DFT results

Crystal & Space group & Theory & Remark & ΔE (vs. P4/nmm phase) [meV/atom] \\
\hline
BiIn & P6$_{3}$/mmc, hexagonal & DFT-r2SCAN & doubtful: it includes the strain energy of another functional's geometry & 56.28 \\
ordered CdSe$_{0.5}$Te$_{0.5}$ & R$\bar{3}$m, rhombohedral & TPSS & doubtful: it includes the strain energy of another functional's geometry & -3.63 \\
CoNi & R-3m & PET-OMat-S (machine-learned potential) & - & 4.07 \\
ordered PbS$_{0.5}$Se$_{0.5}$ & P4mm, tetragonal & MACE-MPA-0 (machine-learned potential) & doubtful: it includes the strain energy of another functional's geometry & 3.16 \\